La$_2$Ca$_3$Si$_{10}$ (space group R$\bar{3}$m, #166) by DFT-r2SCAN -> magnetic moment 0.00 μB per atom